At the r²SCAN+SOC level, the (001) surface of CaIn2Ir4Sn4 [I-42m] (4.8 Å film) shows a WF of 4.61 eV.
According to optB88-vdW, a sheet of PdSnSe3 [P21/m] (2 layers) has a WF of 5.25 eV.
At the HISS level, a (101) surface slab of Ti₂Pd (about 12 Å thick) shows a WF of 3.16 eV.
At the DFT (PBEsol) level, the (112̄0) surface of FeCoPt [P6̄m2] (4.1 Å film) shows a WF of 4.93 eV.
According to r²SCAN+D3(BJ), the (112̄0) surface of V₂AlN [P6₃/mmc] (7.1 Å film) has a WF of 3.77 eV.
At the HSE12s level, the (112̄0) surface of HfNbInC [P3̄m1] (8.1 Å film) shows a WF of 3.42 eV.
According to HSE06 hybrid DFT, the (1 1 0) surface of Ca₂YAg [P4mm] (5.2 Å film) has a WF of 2.84 eV.
According to r²SCAN+rVV10, the (101̄0) surface of Co₃PtNi₃ [P6₃/m] (11.5 Å film) has a WF of 4.59 eV.
According to DFT (PBEsol), the (010) surface of CaMgNi2In4 [Amm2] (8.4 Å film) has a WF of 3.88 eV.
At the r2SCAN meta-GGA level, the (1 0 0) surface of Ag₂CuSn [Pmmn] (9.2 Å film) shows a WF of 4.54 eV.
According to HSE06 hybrid DFT, the (112̄0) surface of SnSi₃C [R3m] (5.5 Å film) has a WF of 4.57 eV.
According to DFT (PBEsol), the (10-10) surface of Ta3V3Rh2 [R32] (4.0 Å film) has a WF of 4.20 eV.
According to r2SCAN meta-GGA, the (101̄0) surface of Pd₆AlSn₂ [P6̄2m] (6.1 Å film) (remark: doubtful) has a WF of 4.66 eV.
At the HSE06 hybrid DFT level, the (110) surface of Hf2RhAu3 [P4mm] (4.9 Å film) (remark: doubtful) shows a WF of 4.36 eV.
According to r2SCAN meta-GGA, the (112̄0) surface of Au₆CuSn₁₂ [R3̄] (12.1 Å film) has a WF of 4.21 eV.
According to r2SCAN meta-GGA, the (110) surface of Y2Pt6Si [C2/m] (9.5 Å film) has a WF of 3.83 eV.
According to DFT (PBEsol), the (1 1 0) surface of Pd₈AgGa₂ [C2/m] (7.6 Å film) has a WF of 4.73 eV.
At the r²SCAN+SOC level, the (1 1 0) surface of MnP-type PtSi (4.5 Å film) shows a WF of 5.05 eV. As measured, PtSi (Pnma) has a work function of 4.97 eV.
At the DFT (PBEsol) level, the (1 0 0) surface of CaGa₂Al₂ [P4/nmm] (4.3 Å film) shows a WF of 3.98 eV.
According to DFT (PBEsol), the (1 1 0) surface of CoPt₃ [P4/mmm] (3.8 Å film) has a WF of 5.62 eV.
According to DFT (PBEsol), the (101̄0) surface of CsC₈ [P6/mmm] (8.6 Å film) has a WF of 2.90 eV.
At the DFT (PBEsol) level, a (010) surface slab of VNi₂Ge (about 8 Å thick (on the ordered crystal's own axes), with Pd for the outermost Ni) shows a WF of 4.72 eV.
According to DFT (PBEsol), a P_Se center (site 3 of 4) in a sheet of VPtSe₄ (3.12% P) (remark: doubtful) has a WF of 4.66 eV.
According to DFT (PBEsol), a (101̄1) surface slab of Zn₄Al (about 10 Å thick ({733} on the underlying cubic axes)) has a WF of 4.23 eV.
At the HSE06 hybrid DFT level, the (1 0 0) surface of WPt₅ [Cmmm] (3.9 Å film) shows a WF of 5.43 eV.
At the r2SCAN meta-GGA level, the (0 1 0) surface of Mg₈Au₃Bi₂ [Cmmm] (7.3 Å film) shows a WF of 4.30 eV.
At the DFT (PBEsol) level, a (112̄0) surface slab of BaAuGe (about 9 Å thick (on the ordered crystal's own axes)) shows a WF of 3.22 eV.
According to r²SCAN+rVV10, the (110) surface of V2TaNb2C5 [C2/m] (11.6 Å film) has a WF of 4.28 eV.
According to DFT (PBEsol), a (001) surface slab of Mg₃PtPd (about 9 Å thick ({110} on the underlying tetragonal axes), with Ag for the outermost Mg) has a WF of 4.75 eV.
At the AM05 level, the (1 0 1) surface of LaY₂Sc₂ [P4/mbm] (11.5 Å film) shows a WF of 2.09 eV.
According to rMS-RPBEl, the (1 0 0) surface of PdNi₄ [C2/m] (10.8 Å film) has a WF of 4.42 eV.
At the DFT-LDA level, the (0 0 1) surface of Hf₂VC₃ [I4/mmm] (13.3 Å film) shows a WF of 3.95 eV.